HISS gives a missing oxygen atom neighboring a silicon-for-hafnium substitution (VO–SiHf) in monoclinic HfO$_2$ (at the O site with 3 Hf neighbors (average distance 2.08 Å), spin moment 0 μB in the -2 charge state and 1 μB in the -3 charge state, with the -3 charge state in a metastable structure) (remark: it has rearranged away from the named sites; one charge is never the lowest (negative U); this method missed its lab check) a transition level above valence band (-2/-3) of 6.20 eV and a transition level below conduction band (-2/-3) of 0.37 eV.
r²SCAN+rVV10//rev-vdW-DF2 predicts that the reaction HCOOH* → COOH* + H* on Ru(0001) precovered with 2.9 TMM per nm² (1.02 nm² cell, tmm: trimethylenemethane) (remark: not checked against measurements) has a reaction energy (each species adsorbed separately) of -0.45 eV.
DFT-r2SCAN predicts that a Ti vacancy in a stack of amorphous Ta2O5 between TiN(001) electrodes with 5.2 more O per nm² (in the interfacial atomic layer of the electrode at interface 1, 5 N and 1 O nearest neighbours, areal density 8.6×10¹³ cm⁻²) (remark: one site in one model; only its sign was checked against measurements) has a shift of the electron barrier (positive if the effective work function rises) of 0.01 eV.
rev-vdW-DF2 predicts that the band of the O-H stretch of weakly hydrogen-bonded OH bonded to Si (one mode per cell) at the reacting site after the step O-H* + Hf(MeCp)2Me(OMe) → O-Hf(MeCp)2Me* + MeOH on α-cristobalite SiO$_2$(101) surface with 4.9 single silanol groups per nm² (supercell cross-section 1.6 nm²) (remark: not checked against measurements; the product may have lower forms) has an infrared intensity (per cell, field normal to the surface) of 13 km/mol.
r²SCAN-D4//ωB97X-D3(BJ) gives the gas-phase dissociative electron attachment e⁻ + RuH(iPr-amd)(CO)2 → RuH(CO)2 + iPr-amd⁻ (iPr-amd: N,N'-diisopropylacetamidinato) (remark: not checked against measurements) a thermochemical threshold energy at 0 K of 2.44 eV.
ωB97M-V/SMD//B3LYP-D4 with 12 explicit outer waters predicts that the aqueous half-reaction [WO2F(OH)(H2O)2] + H⁺ + e⁻ ⇌ [WOF(OH)2(H2O)2] (remark: the method's mean absolute error on like measurements is 0.19 V) has a standard reduction potential vs SHE of -0.26 V.
r²SCAN on HSE06 geometries gives S on C's site next to interstitial F in 4H-SiC in P63mc (4H polytype, charge 0, spin 1/2, on the hexagonal site of C, about Cs symmetry) (remark: probably depends on the cell's size) a net spin on all the C atoms of 0.26 electrons, a net spin on all the F atoms of 0.00 electrons, a net spin on all the S atoms of 0.02 electrons and a net spin on all the Si atoms of 0.71 electrons.
PBEsol (partly with r²SCAN force constants) + T-matrix and Boltzmann transport gives the tellurium monovacancy (V_Te) in ZnTe in No. 216 (+2 charge state, excluding phonon scattering by free carriers) (remark: the same calculation in r2SCAN missed its lab check on dopants that give free carriers; the defect's scattering is probably a little low; a lower structure may have been missed; this charge state may not be the stable one) a threshold defect concentration (lowering the lattice thermal conductivity at 300 K by 10%) of 2.2e+18 cm⁻³ and a threshold defect concentration (lowering the lattice thermal conductivity at 300 K by 50%) of 3e+19 cm⁻³.
LAK on r²SCAN geometries gives a Ga atom (bonded to 4 O at 1.81 to 1.92 Å) (the highest in coupling of 6 such) in amorphous Ga-Zn-O with Ga:Zn = 1:1 (quenched sample no. 3, free of defects) (remark: such values missed their lab check; a learned potential made the glass) a quadrupole coupling C_Q of ⁷¹Ga of 22.1 MHz.
DFT-r2SCAN gives a freestanding nanowire (growth direction [2$\bar{1}$$\bar{1}$0], diameter 1.16 nm) of Ti in No. 194 (18 atoms per unit cell) (remark: partly reconstructed from the ideal cut; magnetic here, unlike the bulk, perhaps spuriously) a mean change in bond length on relaxing from the ideal cut of 2.3 % and a largest distance between nuclei across the wire of 9.5 Å.
r²SCAN+rVV10//rev-vdW-DF2 gives the dissociation of adsorbed Ti(N(CH$_3$)$_2$)4 into Ti(N(CH$_3$)$_2$)3* plus N(CH$_3$)$_2$* on C54-structured TiSi$_2$(111), Si-terminated, preloaded with 13.2 H per square nanometre (cell cross-section 1.82 nm^2) (remark: the same calculation in rev-vdW-DF2 missed its lab check on clean surfaces' barriers; the surface itself rearranges; the layer rearranges into a lower form than its reference; the layer has a lower arrangement that the search missed; counts from the reactant's rearranged layer; the top may be too high, as its layer is in a higher form than the reactant's; the search may have missed a lower arrangement of the layer; may include a further rebuilding of the surface) an activation barrier from the adsorbed reactant of 1.31 eV.
DFT-r2SCAN predicts that Ca on Zr's site next to N on O's site in monoclinic ZrO2 in P21/c (charge +3, on the O site with 3 Zr at 2.05 to 2.16 Å, atom: O with 1 N at 1.26 Å, 1 Ca at 2.30 Å and 1 Zr at 2.31 Å, 1.3 Å from the defect) has a Bader charge of O (ground state) of -0.70 e.
HSE06 on r²SCAN+rVV10 geometries gives Sn-doped tetragonal Hf$_{0.5}$Zr$_{0.5}$O$_2$ (P42/nmc) with 6.25% of the cation sites substituted (Hf$_{15}$Zr$_{15}$Sn$_2$O$_{64}$ SQS supercell, one configuration, matched to the polar phase's (111) plane at +2% biaxial strain, own lowest-energy orientation) (remark: the same calculation in r2SCAN+rVV10 missed its lab check; the tetragonal cell is distorted, and is tetragonal only on average) an energy relative to the polar Pca21 film of 25.1 meV per formula unit.
PBEsol on r²SCAN geometries gives a single interstitial Ti atom in a-SiO$_2$ (lowest-energy site per supercell, averaged over supercells) (remark: not checked against measurements; a learned potential made the glass) a transition level above valence band (+3/+2) of 1.17 eV, a transition level above valence band (+2/+1) of 1.68 eV and a transition level above valence band (+1/0) of 3.73 eV.
DFT-r2SCAN predicts that a free-standing (110) nanofilm (thickness 1.87 nm) of TaN in No. 225 (12-layer slab) (remark: not checked against measurements; magnetic here, unlike the bulk, perhaps spuriously) has an excess energy over the bulk crystal (0 K) of 0.086 eV/atom and an excess energy per nominal surface area (0 K) of 1.21 J/m².
r²SCAN+rVV10//rev-vdW-DF2 predicts that Rh(EtCp)(cod) adsorbed on Rh(111) precovered with 5.7 CO per nm² (1.57 nm² cell, cod: 1,5-cyclooctadiene) (remark: the same calculation in rev-vdW-DF2 missed its lab check on clean surfaces; the slab's lower magnetic state isn't used) has an adsorption energy (negative if bound) of -3.12 eV and a change in adsorption energy from the clean surface (positive if weaker) of -1.16 eV.